Simulation summary

Formula, Space group, experimental value, Method, Theoretical density [g/cc], Energy relative to the most stable decomposition products [meV/atom], Cohesive energy E_c [eV per atom]
K2BaI4, I-42d, K2BaI4 (I-43d): density 4.12 g/cm³ (Eu2+-doped), r2SCAN+rVV10, 4.18, 3, 3.27